Ti2Pd3Te8Se2 (P3m1), neutral Te-on-Pd antisite (site 3 of 3), 45-atom cell, from the pure elements / optB88-vdW (remark: doubtful: it includes the strain energy of another functional's geometry) / formation energy: 1.6 eV
GaAl3As4 (R3m), neutral Ga-on-Al antisite (site 1 of 3), under -2% of biaxial strain in the (0001) plane ({111} on the underlying cubic axes), 32-atom cell, from the pure elements / PBEsol / formation energy: 0.2 eV
CsCdZn3As3 (Pmm2), neutral As vacancy (next to 2 Cd and 2 Zn), 32-atom cell, from the pure elements / PET-OMat-S (machine-learned potential) / formation energy: 1.1 eV
Na2Te3Mo3O16 (C2), neutral Na interstitial, 24-atom cell, from the pure elements / r2SCAN (remark: doubtful: the cell isn't fully relaxed) / formation energy: -0.7 eV
Ba2GeTe2F2 (P-4m2), neutral F vacancy (site 1 of 2), 28-atom cell, from the pure elements / PBEsol / formation energy: 6.0 eV
tetragonal Ti12PtIn3 (No. 123), neutral indium vacancy (site 2 of 2), 32-atom cell, from the pure elements / r2SCAN / formation energy: 3.8 eV
monoclinic Ag2SnSbTe4 (No. 10), neutral antisite silver on the antimony sublattice, 32-atom cell, from the pure elements / PBEsol / formation energy: 0.5 eV
triclinic Sr3Pd3Si (No. 2), neutral strontium vacancy (next to 5 Pd and 3 Si), 28-atom cell, from the pure elements / HSE06 (remark: doubtful: it includes the strain energy of another functional's geometry) / formation energy: 2.1 eV
tetragonal LaCo2BP (No. 107), neutral antisite phosphorus on the boron sublattice, 25-atom cell, from the pure elements / r2SCAN / formation energy: -1.1 eV
triclinic Pd5Al2 (No. 2), neutral aluminum vacancy, 28-atom cell, Al-rich / r2SCAN / formation energy: 3.0 eV
monoclinic Co2Pt5Ni5 (No. 12), neutral interstitial nitrogen, 36-atom cell, from the pure elements / optB88-vdW (remark: doubtful: it includes the strain energy of another functional's geometry) / formation energy: 0.9 eV
tetragonal La2MnRh4Ge3 (No. 115), neutral rhodium vacancy (site 3 of 3), 30-atom cell, from the pure elements / PBEsol (remark: not the ground state) / formation energy: 1.5 eV